Calculated properties

We ran DFT-PBEsol on TaAg2 intermetallic (I4/mmm) (P = 9 GPa) and found that its a-axis lattice constant is 2.773 Å, its c-axis lattice parameter is 12.43 Å, its density is 13.79 g/cm3 and its average nearest-neighbour interatomic distance is 2.773 Å.